Compound & Symmetry & Case & Theory & Remark & Result \\
\hline
Hg3WN4 & I-42m & - & r2SCAN & without LO-TO splitting & highest optical phonon frequency at Γ 859 cm-1 \\
GeSi$_2$ & Imma, orthorhombic & at 6 gigapascals & rMS-RPBEl & - & computed E$_g$ (direct) 1.117 eV \\